Simulation summary

formula; space group; functional; result
Cs2ThBr6; P-3m1; r²SCAN+rVV10; "average QTAIM charge of Cs 0.87 e; average QTAIM charge of Th 2.44 e; average QTAIM charge of Br -0.70 e"
Cu2BaP2S6; P-1; DFT (r2SCAN); "average QTAIM charge of Ba 1.57 e; average QTAIM charge of Cu 0.55 e; average QTAIM charge of P 1.26 e; average QTAIM charge of S -0.86 e"